Simulation summary

Task: estimate the r2SCAN+U result for tetragonal Sr₄Cu₂O₇ (space group P4/mbm).
Answer: net moment 0.00 μB/atom

Task: estimate the r2SCAN+U result for rhombohedral La₃MoO₆ (space group R3̄) (remark: the magnetic order is undecided).
Answer: net moment 0.00 μB/atom

Q: What does r²SCAN give for hexagonal Li₄Al₃NbO₈ (space group P6₃/mmc)?
A: The net moment is 0.00 μB/atom.

Q: What does r2SCAN+D4 give for monoclinic SbBrF₂ (space group P2₁)?
A: The net moment is 0.00 μB/atom.

Q: What does r2SCAN+rVV10 give for K2Cu2TiS4 (space group P42/mcm)?
A: The net moment is 0.00 μB/atom.

Task: estimate the r²SCAN result for TaAs (space group P-6m2).
Answer: net moment 0.00 μB/atom

Task: estimate the r2SCAN+rVV10 result for monoclinic Te₅S (space group C2).
Answer: net moment 0.00 μB/atom

Task: estimate the r²SCAN result for tetragonal MgNb₆In₂ (space group I4/mmm).
Answer: net moment 0.00 μB/atom

Task: estimate the r²SCAN result for Ni2FeS3 (space group P63/mcm).
Answer: net moment 0.00 μB/atom

Q: What does r2SCAN+rVV10 give for orthorhombic Y₃InTe₂ (space group Immm)?
A: The net moment is 0.00 μB/atom.

Task: estimate the r²SCAN result for ZnSiSb2 (space group I-42d).
Answer: net moment 0.00 μB/atom

Task: estimate the r2SCAN+U result for orthorhombic nickel chromate (NiCrO₄) (space group Cmcm).
Answer: net moment 0.00 μB/atom

Q: What does r²SCAN give for triclinic TlBaLaSc₂Se₂S₄ (space group P1̄)?
A: The net moment is 0.00 μB/atom.

Q: What does r2SCAN+rVV10 give for tetragonal RbGeTe₂ (space group I4̄2m)?
A: The net moment is 0.00 μB/atom.

Q: What does r²SCAN give for V2Mo (space group I4/mmm)?
A: The net moment is 0.00 μB/atom.

Q: What does r2SCAN+rVV10 give for orthorhombic BiTe₂S (space group Cmcm)?
A: The net moment is 0.00 μB/atom.

Task: estimate the r²SCAN result for trigonal LiGa₂Al₄SnAs₇ (space group P3m1).
Answer: net moment 0.00 μB/atom

Q: What does r²SCAN give for orthorhombic Zn₂GaPS₂ (space group Cmc2₁)?
A: The net moment is 0.00 μB/atom.

Q: What does r²SCAN give for triclinic Pd₂I₃Br (space group P1̄)?
A: The net moment is 0.00 μB/atom.

Q: What does r²SCAN give for LaSnBi (space group Cmcm)?
A: The net moment is 0.00 μB/atom.

Task: estimate the r²SCAN result for tetragonal PdCu₃Be₄ (space group I4/mmm).
Answer: net moment 0.00 μB/atom

Task: estimate the r2SCAN+rVV10 result for tetragonal GeSi₂ (space group I4₁/amd).
Answer: net moment 0.00 μB/atom

Task: estimate the r2SCAN+rVV10 result for tetragonal Mn₆Al₅Si₆ (space group I4mm).
Answer: net moment 0.06 μB/atom

Task: estimate the optB86b-vdW result for TiF4 (space group I4/mmm).
Answer: net moment 0.00 μB/atom

Q: What does r²SCAN give for orthorhombic Ca₂YSiO (space group Pnma)?
A: The net moment is 0.00 μB/atom.

Task: estimate the PBEsol result for La2ScO3 (space group Immm).
Answer: net moment 0.00 μB/atom

Q: What does PBEsol give for AcMgCdAl2 (space group P42/mmc)?
A: The net moment is 0.00 μB/atom.

Task: estimate the r²SCAN result for trigonal BaSr₃Be₄Si₄ (space group P3̄m1).
Answer: net moment 0.00 μB/atom

Task: estimate the r²SCAN result for Ta3BC2 (space group P-3m1).
Answer: net moment 0.00 μB/atom

Q: What does r²SCAN give for hexagonal scandium aluminate (ScAlO₃) (space group P6₃/mmc)?
A: The net moment is 0.00 μB/atom.

Q: What does r2SCAN+rVV10 give for BiPo5Te4 (space group R-3m)?
A: The net moment is 0.00 μB/atom.

Task: estimate the r2SCAN+rVV10 result for orthorhombic B₃N₃H₂ (space group Pmmn).
Answer: net moment 0.00 μB/atom